Calculated properties

Compound, Symmetry, Case, Functional, Remark, Result
Dy15SbO24, "R3, No. 146", -, DFT (r2SCAN), -, bulk modulus 147 GPa
Ta2VC3, "C2/m, No. 12", H_i, DFT (r2SCAN), -, binding energy of one added H atom -1.45 eV; volume that one added H atom takes up 3.2 Å³; change of the cell's net moment with one H atom added 0.20 μB
HfS3, "P21/m, No. 11", (001) face, r2SCAN+rVV10, -, ionization energy 6.2 eV
AcGaN2, P4/nmm, -, DFT (r2SCAN), -, density 9.13 g/cm³; cohesive energy 4.87 eV/atom
Ni3In2Ge, "P6/mmm, No. 191", -, DFT (r2SCAN), the magnetic order is undecided, net magnetic moment 0.1 μB/atom
ReIr2, Cmcm, -, DFT (r2SCAN), -, "spin polarisation of the current, negative for the minority spin 0.00 %; lowest plasma frequency of any direction 3.91 eV; highest plasma frequency of any direction 7.49 eV; resistivity times mean free path 9.4 10⁻¹⁶ Ω m²; resistivity times mean free path, along the best axis 6.1 10⁻¹⁶ Ω m²; resistivity times mean free path, along the worst axis 22.0 10⁻¹⁶ Ω m²"
Ta3WOs5Ir3Zn4, "R3m, No. 160", -, DFT (r2SCAN), -, volume 15 Å³/atom
Cs2NaYH3F3, "R3m, No. 160", -, DFT (r2SCAN), -, bulk modulus 26 GPa